| formula | symmetry | case | theory | remark | formation energy [eV] |
|---|---|---|---|---|---|
| SrCa₅Ag₆ | P2/m, monoclinic | neutral calcium vacancy (V_Ca) (site 1 of 3), 24-atom cell, from the pure elements | DFT-HSE06 | doubtful: it includes the strain energy of another functional's geometry | 0.4 |
| Hf3Ti2Sb3 | P63/mcm | neutral Hf-on-Ti antisite, 32-atom cell, from the pure elements | rev-vdW-DF2 | doubtful: it includes the strain energy of another functional's geometry | 0.4 |
| La₂Pd₄InSi₃ | P-4m2, tetragonal | neutral hydrogen interstitial defect (Hᵢ), 30-atom cell, from the pure elements | PET-OMAD-S (machine-learned potential) | - | 0.1 |
| Ru4IrNiAl6 | P4mm | neutral Ru vacancy (site 3 of 4), 48-atom cell, from the pure elements | vdW-DF-cx | doubtful: it includes the strain energy of another functional's geometry | 1.5 |